the dissociation of gaseous NbF4(NCO) into NbF4 and NCO was studied in ωB97M-V//ωB97X-D3(BJ) (remark: not checked against measurements), where its bond dissociation energy at 0 K equals 3.73 eV.
Within r²SCAN+rVV10//rev-vdW-DF2, the reaction Mo(N(CH3)2)4* + O* → Mo(CH3NCH2)(N(CH3)2)3* + OH* on Mo(110) precovered with 4.6 O per nm² (1.75 nm² cell) (remark: the same calculation in rev-vdW-DF2 missed its lab check on clean surfaces' barriers; the clean surface's cell may differ in width) is found to have an energy of the transition state less that on the clean surface, both relative to the gas of 0.58 eV.
A Zn atom (bonded to 4 O; 3.93 Å from the defect) (the lower in coupling of 2 such) at an O vacancy holding one H (charge +1; as H on metal; the missing O was bonded to 1 In, 1 Ga and 2 Zn; nearest metals Zn at 1.6 Å, In at 2.2 Å, Zn at 2.6 Å, Ga at 3.1 Å and In at 3.4 Å) in amorphous InGaZnO4 (cooled at 270 K/ps) was studied in HSE06 on r²SCAN geometries (remark: such values missed their lab check; a learned potential made the glass; includes a lasting rearrangement of the glass), where its quadrupole coupling C_Q of ⁶⁷Zn equals 15.9 MHz.
an isolated pair of neutral Sc and Cr atoms (lowest electronic state found, the interaction energy over the bare nuclei's repulsion) was studied in scalar-relativistic r²SCAN (remark: not checked against measurements), where its screening function (1.1 Å apart) equals 0.00557, its screening function (1.2 Å apart) equals 0.00360, its screening function (1.3 Å apart) equals 0.00223, its screening function (1.4 Å apart) equals 0.00130, its screening function (1.5 Å apart) equals 0.000660 and its screening function (1.6 Å apart) equals 0.000280.
Within optB88-vdW//rev-vdW-DF2, the reaction Ru(MeCp)2(g) + 12 H2(g) → Ru(s) + 5/2 C2H4(g) + 7 CH4(g) (remark: this method missed its lab check, putting depositions too far uphill) is found to have an electronic reaction energy of -7.09 eV, a reaction free energy with each gas at 1 bar (200 °C) of -4.19 eV, a reaction free energy with each gas at 1 bar (300 °C) of -3.94 eV and a reaction free energy with each gas at 1 bar (400 °C) of -3.65 eV.
the reaction Ti(CH3CH(CH3)O)(NH)* → Ti(CH3CH(CH3)O)N* + H* on N/Ti-terminated TiN(100) was studied in harmonic transition-state theory on RPBE//rev-vdW-DF2 (remark: the barrier may be too low, as DFT didn't follow the whole path), where its log10 of the forward rate constant in s⁻¹ (200 °C) equals 3.1, its log10 of the forward rate constant in s⁻¹ (300 °C) equals 4.7, its log10 of the forward rate constant in s⁻¹ (400 °C) equals 5.9 and its log10 of the backward rate constant in s⁻¹ (300 °C, per site at unit coverages) equals 12.4.
Within DD-r²SCAN + one-dimensional multiphonon theory with HSE06 coupling, the point defect C_O in monoclinic HfO2 (on the O site with 3 Hf neighbours at a mean 2.08 Å, net spin 1 μB at charge +3 and 0 μB at charge +2) (remark: it has rearranged away from the named sites; one charge is never the lowest (negative U); the spin is unsure; other routes probably dominate; such values missed their lab check badly, and real capture can be far faster) is found to have a direct multiphonon capture cross-section at 300 K (electron capture at charge +3) of 6.2e-22 cm².
Within DFT-PBEsol, an ordered alloy formed by replacing 1 out of every 8 Si atoms with As in Si (Fd-3m, #227) (neutral Si7As cell of symmetry P-43m, in shear on (111) along [11-2], other stresses relaxed) (remark: not checked against measurements; another distortion may set in much earlier; earlier instabilities weren't tested) is found to have an ideal shear strength (first peak of the true stress) of 5.20 GPa, an engineering shear strain at the peak stress of 33.9 % and a change in the ideal shear strength from the pure host's of -22.3 %.
Within rev-vdW-DF2, a layer of adsorbed NO on Si/Ti-terminated C54-phase TiSi2(131) (lattice parameters a < b < c) (1.11 nm² cell) is found to have a work function (10.9 per nm²) of 6.76 eV and a mean Bader charge per adsorbate (10.9 per nm²) of -1.42 e.
Within optB88-vdW on rev-vdW-DF2 geometries, an ordered monolayer of the carboxylic acid C7HF5O2 (R-COOH → RCOO* + ½ H2, R = pentafluorophenyl) on clean Cu(111) (2.6 molecules per nm², 1 per cell) (remark: not checked against measurements; noisy by about 0.05 eV) is found to have a work function of the uncoated surface of 5.08 eV.
The reaction [C2H3O2]* + MoO2Cl2 → Cl* + [C2H3O2]MoO2Cl* at a full inhibitor layer of acetic acid (bound by AcOH → C2H3O2* + ½ H2; 7.4 per nm²), less one molecule per cell, on bare W(110) (1.48 nm² cell) was studied in rev-vdW-DF2//r²SCAN+rVV10 (remark: not checked against measurements), where its reaction energy (from the separated reactants to the adsorbed products) equals -0.06 eV.
the gas-phase reaction Pd(iPr-amd)2 + H2O → Pd(OH)(iPr-amd) + HiPr-amd (iPr-amd: N,N'-diisopropylacetamidinato) was studied in transition-state theory on ωB97M-V//PBE0-D3(BJ) (remark: not checked against measurements; the saddle lies below the separated products; the barrier from the reactants' complex may be much higher), where its log10 of the rate per molecule in s⁻¹ under 100 Pa of the co-reactant (200 °C) equals -1.5, its log10 of the rate per molecule in s⁻¹ under 100 Pa of the co-reactant (300 °C) equals -0.6 and its log10 of the rate per molecule in s⁻¹ under 100 Pa of the co-reactant (400 °C) equals -0.1.
gaseous Rh(allyl)2 (name: bis(allyl)rhodium) was studied in PBE0-D3(BJ)//ωB97X-D3(BJ) (remark: not checked against measurements), where its vertical ionization energy equals 7.33 eV, its adiabatic ionization energy equals 6.31 eV, its vertical electron affinity equals 1.11 eV, its adiabatic electron affinity equals 1.43 eV and its anion vertical detachment energy equals 1.48 eV.
Within transition-state theory with Eckart tunneling on PW6B95-D3(BJ)//ωB97X-D3(BJ), the gas-phase reaction Si(CH3)3(N(CH3)2) + SiCl(OSiH3)3 → SiCl(CH3)3 + Si(OSiH3)3(N(CH3)2) (second reactant: a molecular model of a chloride; surface modeled: silica) (remark: not checked against measurements; part of the path wasn't followed, so the barrier may be higher) is found to have a log10 of the rate constant in cm³ molecule⁻¹ s⁻¹ (100 °C, high-pressure limit) of -31.3, a log10 of the rate constant in cm³ molecule⁻¹ s⁻¹ (200 °C, high-pressure limit) of -28.7, a log10 of the rate constant in cm³ molecule⁻¹ s⁻¹ (300 °C, high-pressure limit) of -26.9 and a log10 of the rate constant in cm³ molecule⁻¹ s⁻¹ (400 °C, high-pressure limit) of -25.7.
Within r²SCAN+rVV10 with PBEsol's Born charges and ε∞, Zr-alloyed CaTiO3 perovskite with 1 Zr on the Ti sublattice per 8 formula units (stress-free, space group P1, pseudocubic axes a ≤ b ≤ c, single domain at 0 K and fixed strain) (remark: this method missed its lab check; the cell is polar, so this may be a frozen ferroelectric's response; r2SCAN+rVV10 overestimates undoped CaTiO3's permittivity) is found to have a lowest principal static permittivity of 114, a middle principal static permittivity of 127 and a highest principal static permittivity of 175.
Within HSE06 on r²SCAN geometries, an O atom (neighbours Ga at 1.81 Å (which has 4 O), Ga at 1.83 Å (4 O), In at 2.41 Å (5 O); 3.91 Å from the defect) at an O vacancy holding two H (charge 0; as two H on metals; the missing O was bonded to 2 In, 1 Ga and 1 Zn; nearest metals In at 1.8 Å, Ga at 2.1 Å, Zn at 2.4 Å, In at 2.4 Å and In at 3.4 Å) in amorphous mixed oxide of indium, gallium and zinc in the atomic proportions 2:3:1 (remark: such values missed their lab check; a learned potential made the glass) is found to have a quadrupole coupling C_Q of ¹⁷O of 5.12 MHz and a field-gradient asymmetry η of 0.65.
The point defect Rh_Si in 3C-SiC (charge +1, no free-carrier scattering, 1e20 defects/cm³) was studied in HSE06 (partly with r²SCAN force constants) + T-matrix and Boltzmann transport (remark: the same calculation in r2SCAN missed its lab check on dopants that give free carriers; from a small supercell, whose images affect the defect strongly), where its mean phonon-defect scattering rate from the mass change alone (2 THz) equals 0.58 ns⁻¹, its mean phonon-defect scattering rate from the mass change alone (3 THz) equals 4.3 ns⁻¹, its mean phonon-defect scattering rate from the mass change alone (4 THz) equals 26 ns⁻¹, its mean phonon-defect scattering rate from the mass change alone (6 THz) equals 350 ns⁻¹, its mean phonon-defect scattering rate from the mass change alone (8 THz) equals 91 ns⁻¹ and its mean phonon-defect scattering rate from the mass change alone (12 THz) equals 57 ns⁻¹.
Within r²SCAN+rVV10, the etch step (*Ge)(*Si)(*SiCl)GeCl + HCl(g) → (*Ge)(*Si)GeCl2 + *SiHCl (HCl breaking the Ge-Si dimer bond) on Si0.5Ge0.5(100)-(2×1):Cl (one Cl per dimer atom) (at the Ge that starts bonded to Cl at 2.16, Si at 2.41, Si at 2.47 and Ge at 2.44 Å, whose 2.47 Å bond breaks, 1.22 nm² cell) (remark: its k-points omit Γ, so the gap may be too wide; one random arrangement of the alloy) is found to have a calculated gap of the thin slab with its surface states (before the step) of 1.48 eV, a calculated gap of the thin slab with its surface states (at the transition state) of 1.17 eV and a calculated gap of the thin slab with its surface states (with the products adsorbed) of 1.52 eV.
An O atom (bonded to 3 Ga; 2.72 Å from the defect) at an O vacancy (charge 0; the missing O was bonded to 3 Ga; nearest metals Ga at 1.1 Å, Ga at 1.7 Å, Ga at 2.6 Å, Ga at 3.1 Å and Ga at 3.5 Å) in amorphous Ga2O3 was studied in DFT-r2SCAN (remark: not checked against measurements; a learned potential made the glass; with the core hole its sign may differ), where its initial-state O 1s binding-energy shift (relative to its element's mean in the defect-free film) equals 0.44 eV and its initial-state O 1s binding-energy shift (relative to the same atom without the defect) equals 0.24 eV.
The point defect Cu_Al in zinc-blende AlP (charge -2, no free-carrier scattering, 1e20 defects/cm³) was studied in HSE06 (partly with r²SCAN force constants) + T-matrix and Boltzmann transport (remark: the same calculation in r2SCAN missed its lab check on dopants that give free carriers; the defect's scattering is probably a little low), where its lattice thermal conductivity at 300 K (free paths limited by boundaries to 20 nm) equals 10.2 W/(m K), its lattice thermal conductivity at 300 K (free paths limited by boundaries to 100 nm) equals 19.6 W/(m K) and its lattice thermal conductivity at 300 K (free paths limited by boundaries to 1000 nm) equals 32.7 W/(m K).
t-Hf0.5Zr0.5O2:Gd (P42/nmc) with 6.25% Gd on the cation sublattice and 1.56% charge-compensating V_O on the O sublattice (clamped to the polar phase's (001) plane at -3% biaxial strain, in its own lowest orientation, one quasi-random Hf15Zr15Gd2O63 cell) was studied in DFT-PBEsol (remark: the same calculation in r2SCAN+rVV10 missed its lab check), where its mean static permittivity (at fixed strain) equals 42.5, its static permittivity normal to the film (at fixed strain, with its fourfold axis along the film's normal) equals 22.0, its lowest principal static permittivity (at fixed strain) equals 22.0, its middle principal static permittivity (at fixed strain) equals 49.6 and its highest principal static permittivity (at fixed strain) equals 55.9.
B/Co(0001) adlayer system with atomic B (0.85 nm² cell) was studied in optB88-vdW//rev-vdW-DF2 (remark: not checked against measurements), where its mean formation energy per adsorbate (1.2 per nm², against BH3(g) and H2(g)) equals -0.33 eV.
Within ωB97X-D3(BJ), gaseous AlMe2(SH)⁻ (doublet, anion of: dimethyl(sulfanyl)aluminium) is found to have a zero-point energy of 2.158 eV.
the transition state of the gas-phase protolysis Ru(dmpd)2 + HCOOH → Ru(HCOO)(dmpd) + Hdmpd (singlet path; Hdmpd: 2,4-dimethyl-1,3-pentadiene, dmpd: 2,4-dimethylpentadienyl) was studied in ωB97X-D3(BJ), where its Ru-C distance (breaking bond) equals 2.11 Å, its Ru-C Mayer bond order (breaking bond) equals 2.81, its H-O distance (breaking bond) equals 1.24 Å, its H-O Mayer bond order (breaking bond) equals 0.47, its Ru-O distance (forming bond) equals 2.13 Å and its Ru-O Mayer bond order (forming bond) equals 0.46.
Within CCSD(T)//ωB97X-D3(BJ), the gas-phase dissociative electron attachment e⁻ + CuCl(OH) → Cu(OH)⁻ + Cl (remark: not checked against measurements) is found to have a thermochemical threshold energy at 0 K of 2.03 eV.
gaseous BHI2⁻ (doublet, anion of: diiodoborane) was studied in ωB97X-D3(BJ), where its harmonic wavenumber (mode 1 of 6 in ascending order) equals 100 cm-1, its harmonic wavenumber (mode 2 of 6 in ascending order) equals 419 cm-1, its harmonic wavenumber (mode 3 of 6 in ascending order) equals 522 cm-1, its harmonic wavenumber (mode 4 of 6 in ascending order) equals 626 cm-1, its harmonic wavenumber (mode 5 of 6 in ascending order) equals 911 cm-1 and its harmonic wavenumber (mode 6 of 6 in ascending order) equals 2589 cm-1.
Within HSE06 (relaxed in HSE06), F_O in a-In2O3 (at an O site originally bonded to In at 2.09 Å, In at 2.10 Å, In at 2.17 Å) (remark: a learned potential made the glass; not checked against measurements; one site in one model) is found to have a reaction energy of filling the O vacancy (negative if favourable) (from ½F2, charge 0 when empty and +1 when filled, Fermi level at the conduction band minimum) of -5.10 eV and a reaction energy of filling the O vacancy (negative if favourable) (from ½F2, charge +2 when empty and +1 when filled, Fermi level at the conduction band minimum) of -4.30 eV.
an isolated neutral Co–Ru atom pair (lowest electronic state found, relative to the separate atoms) was studied in scalar-relativistic r²SCAN (remark: not checked against measurements; r2SCAN's free Co atom has a configuration that isn't the lowest in CCSD(T)), where its interaction energy (1.5 Å apart) equals 5.315 eV, its interaction energy (1.6 Å apart) equals 1.919 eV, its interaction energy (1.8 Å apart) equals -1.602 eV and its interaction energy (2 Å apart) equals -2.669 eV.
V_Si near the SiO2/Si(001) interface, model 3 (8.8 Å into the Si from interface 2, at a site bonded to 4 Si, Fermi level at the VBM of Si, against Si) was studied in DFT-r2SCAN (remark: one site in one model; a nearby site is lower; a lower state of another sort isn't counted; the defect moves or rebonds away from this site; the carrier is trapped on other atoms nearby; not checked against measurements), where its formation energy (charge -2) equals 5.12 eV.
The H_i–V_Si center in α-quartz SiO2 (P3_221, #154) (charge +1, spin 1, about C1 symmetry, nucleus: O with 1 O at 1.21 Å, part of the defect and with the most spin) was studied in DD-PBE0 on HSE06 geometries, where its isotropic ¹⁷O hyperfine coupling a equals -52.8 MHz, its axial ¹⁷O hyperfine coupling b (A∥ = a + 2b) equals 49.1 MHz, its quadrupole coupling eQVzz/h of ¹⁷O equals -8.34 MHz and its net spin on the atom (in its Voronoi cell) equals 1.027 electrons.
an isolated neutral Ge–Ta atom pair (lowest electronic state found, head-on collision, by centre-of-mass energy) was studied in scalar-relativistic LDA (remark: not checked against measurements; lacks spin-orbit coupling, which matters here), where its distance of closest approach (at 1 eV) equals 1.775 Å, its distance of closest approach (at 3 eV) equals 1.714 Å, its distance of closest approach (at 10 eV) equals 1.577 Å, its distance of closest approach (at 30 eV) equals 1.372 Å and its distance of closest approach (at 100 eV) equals 1.116 Å.
Within r²SCAN on r²SCAN+rVV10 geometries, a C atom (bonded to O and Mo; one of 4 alike) of intact adsorbed Mo(CO)6 on bare, distorted (100) surface of cubic TaN (coverage 0.65 per nm²) (remark: the thin slab distorts; the surface is metastable, as it has a lower form) is found to have a Bader charge of C (ground state) of 0.90 e, a Bader charge of C (with the core hole, counting its charge) of 0.26 e, an adsorbate's gain of Bader electrons with the core hole (which overstates the charge transfer) of 0.94 and a range of the initial-state C 1s shifts over the like atoms (highest less lowest) of 0.20 eV.